Simulation summary

DFT (PBEsol) predicts that the (100) surface plane of tetragonal Ag<sub>3</sub>AsS<sub>4</sub> (silver thioarsenate) (space group I-42m, tetragonal) (8.4 Å slab) has a calculated energy gap of 0.56 eV.